First-principles data

formula, system, functional, remark, number of free holes contributed by each dopant atom
SiGe (F-43m) with Cd on 3.12% of the Ge sites (7.3×10²⁰ cm⁻³), "ordered alloy, periodic array of neutral dopants, at the undoped r2SCAN lattice, no spin-orbit coupling", TASK on r2SCAN geometries, not checked against measurements; one dopant per cell can't show mixed charge states, 2
CdTe (F-43m) with Cu on 6.25% of the Cd sites (9.0×10²⁰ cm⁻³), "periodic array of neutral dopants, at the undoped r2SCAN+rVV10 lattice, no spin-orbit coupling", TASK on r2SCAN geometries, not checked against measurements, 1
SiGe (F-43m) with Tl on 1.56% of the Si sites (3.7×10²⁰ cm⁻³), "ordered alloy, periodic array of neutral dopants, at the undoped r2SCAN lattice, no spin-orbit coupling", DFT-r2SCAN, not checked against measurements, 1
γ-InSe (R3m) with 3.12 at.% of the Se sublattice occupied by P (5.3×10^20 cm^-3), "bulk layered crystal, periodic neutral dopants, site beside 3 In (lower half of its layer, along z), undoped r2SCAN+rVV10 lattice, site symmetry 3m, no SOC", r2SCAN on r2SCAN+rVV10 geometries, "not checked against measurements; another form is close in energy, and other methods may prefer it", 1
"InAs:Sn (F-43m, N_Sn = 5.6×10²⁰ cm⁻³, 3.12% of As sites)", "non-SOC calculation, ordered array of charge-neutral dopants, undoped r2SCAN+rVV10 cell parameters", LAK on r2SCAN geometries, not checked against measurements, 1
"CdTe:P (F-43m, N_P = 9.0×10²⁰ cm⁻³, 6.25% of Te sites)", "non-SOC calculation, ordered array of charge-neutral dopants, undoped r2SCAN+rVV10 cell parameters", TASK on r2SCAN geometries, not checked against measurements, 1
GaAlAs₂ (P-4m2) doped with beryllium to 6.8×10²⁰ cm⁻³ (6.25% of the aluminum sites), "ordered-alloy model without spin-orbit coupling, periodic arrangement of neutral dopant atoms, undoped bulk r2SCAN cell dimensions", DFT-r2SCAN, not checked against measurements, 1
V-doped 2H-WSe₂ (P63/mmc) with 4.17% of W sites substituted (6.7×10²⁰ cm⁻³), "bulk layered compound, periodic impurities in the neutral charge state, lattice vectors from r2SCAN+rVV10 before doping, SOC off", r2SCAN on r2SCAN+rVV10 geometries, not checked against measurements, 1
"SiGe:Zn (F-43m, [Zn] = 1.5×10²¹ cm⁻³, 6.25% of the Ge sublattice)", "ordered-alloy model without spin-orbit coupling, periodic arrangement of neutral dopant atoms, undoped bulk r2SCAN cell dimensions", TASK on r2SCAN geometries, not checked against measurements, 2